Task: estimate the r2SCAN+rVV10, against HSE06's band edges result for a H interstitial in ordered AlSb0.5As0.5 (P-4m2, no. 115).
Answer: donor transition level below the conduction band minimum 1.17 eV, acceptor ionization energy 0.51 eV, depth of the defect's deepest level from the nearer band edge 0.51 eV and formation energy of H_i⁺ at the VBM 1.37 eV

Task: estimate the r2SCAN, against HSE06's band edges result for interstitial H in Ge3Ir2Te3 (R-3).
Answer: donor transition level below the conduction band minimum 0.75 eV, acceptor ionization energy 0.49 eV, depth of the defect's deepest level from the nearer band edge 0.49 eV and formation energy of H_i⁺ at the VBM 0.84 eV

Task: estimate the r2SCAN, against HSE06's band edges result for interstitial H in MgZnTeSe (P3m1).
Answer: donor transition level below the conduction band minimum 1.50 eV, acceptor ionization energy 0.69 eV, depth of the defect's deepest level from the nearer band edge 0.69 eV and formation energy of H_i⁺ at the VBM 1.21 eV

Task: estimate the r2SCAN, against HSE06's band edges result for N at the O position in thallium niobium oxide Tl3NbO4 (Pmn2_1, no. 31).
Answer: donor transition level below the conduction band minimum 1.95 eV, dopant acceptor ionisation energy from the valence-band edge 0.79 eV and depth of the defect's deepest level from the nearer band edge 0.79 eV